First-principles data

## LiBaBi in P4/nmm, neutral Bi vacancy, 24-atom cell
r2SCANh results
remark: doubtful
net spin magnetisation per cell: 0.500 μB
largest local spin magnetic moment μ$_{spin}$: 0.040 μB

## FeGa in R-3m, Ru substituting for Fe (site 1 of 3), 1 in 13
HSE06 hybrid DFT results
remark: doubtful
net spin magnetisation per cell: 32.09 μB

## In2AlP2Sb in Cm, Sn substituting for Sb, 1 in 5
r2SCAN meta-GGA results
remark: doubtful
net spin magnetisation per cell: 0.000 μB
largest local spin magnetic moment μ$_{spin}$: 0.000 μB

## Mg$_{2}$CuGaSe$_{4}$ in I-42m, I replacing Se (ISe), 1 in 20
GGA-PBEsol results
remark: doubtful: the moment doesn't fit the electron count, so bands are partly filled on this k-mesh
net spin magnetisation per cell: 0.602 μB
largest local spin magnetic moment μ$_{spin}$: 0.122 μB

## Cs2CO3 in P21/c, neutral Cs vacancy (12-fold site), 24-atom cell
r2SCAN meta-GGA results
remark: doubtful
net spin magnetisation per cell: 1 μB

## reidite (ZrSiO4) in I41/a, Ir substituting for Si, 12.5% Ir
DFT-LDA results
net spin magnetisation per cell: 1 μB
largest local spin magnetic moment μ$_{spin}$: 0.557 μB

## In$_{3}$AlO$_{6}$ in P-6m2, P replacing O (PO) (next to 4 In), 1 in 18
GGA-PBEsol results
net spin magnetisation per cell: 1 μB
largest local spin magnetic moment μ$_{spin}$: 0.455 μB

## Ga$_{3}$Al$_{4}$P$_{6}$As in R3m, neutral Al vacancy defect (VAl) (site 4 of 4), 42-atom cell
GGA-PBEsol results
net spin magnetisation per cell: 1 μB
largest local spin magnetic moment μ$_{spin}$: 0.293 μB

## Hg$_{7}$STe$_{6}$ in I-4m2, vanadium replacing Hg (site 4 of 4), 1 in 14
GGA-PBEsol results
remark: doubtful: the moment doesn't fit the electron count, so bands are partly filled on this k-mesh
net spin magnetisation per cell: 2.778 μB
largest local spin magnetic moment μ$_{spin}$: 2.231 μB

## orthorhombic MgSiN$_{2}$, Co replacing Mg (CoMg), 1 in 8
GGA-PBEsol results
net spin magnetisation per cell: 3 μB
largest local spin magnetic moment μ$_{spin}$: 2.270 μB

## β-B$_{3}$Si, Be replacing B (BeB) (site 1 of 4), 1 in 48
GGA-PBEsol results
remark: doubtful
net spin magnetisation per cell: 0.192 μB
largest local spin magnetic moment μ$_{spin}$: 0.013 μB

## KTlCl$_{2}$ in R-3m, neutral H interstitial (H$_{\mathrm{i}}$), 28-atom cell
mBJ results
net spin magnetisation per cell: 1 μB

## Ta$_{2}$RuNiSi$_{2}$ in R3m, neutral Ta vacancy defect (VTa) (next to 1 Ni and 3 Ru), 24-atom cell
r2SCAN+rVV10 results
net spin magnetisation per cell: 0.912 μB
largest local spin magnetic moment μ$_{spin}$: 0.171 μB

## L12 VPd$_{3}$, Cd replacing vanadium (Cd$_{\mathrm{V}}$), 1 in 8
HSE06 hybrid DFT results
remark: doubtful
net spin magnetisation per cell: 12.44 μB

## β-MgMoO4 in C2/m, Mn substituting for Mo (site 2 of 2), 1 in 4
SOGGA11 results
net spin magnetisation per cell: 1 μB
largest local spin magnetic moment μ$_{spin}$: 0.726 μB

## LaVO$_{4}$ in P2$_{1}$/c, Sn replacing vanadium (Sn$_{\mathrm{V}}$), 1 in 4
PBEsol+SOC results
net spin magnetisation per cell: 0.995 μB
largest local spin magnetic moment μ$_{spin}$: 0.531 μB
largest orbital moment magnitude on any atom: 0.001 μB